First-principles data

1. O vacancy near the amorphous HfO2/amorphous InGaZn4O7 interface, 1.0 Å into the amorphous HfO2 from interface 1, total charge 0, reaction: the O vacancy + H2 → 2 H on its cations: r2SCAN (remark: one path at one site in one model; not checked against measurements) energy of the initial state relative to the neutral site alone and H2 in the gas 0.40 eV, energy of the transition state relative to the neutral site alone and H2 in the gas 0.47 eV, energy of the final state relative to the neutral site alone and H2 in the gas -1.10 eV